Computed values

crystal & symmetry & functional & mean atomic volume [Å³/atom] \\
\hline
trigonal Rb2LiIrBr6 & P-3m1 & HSEsol & 29.6 \\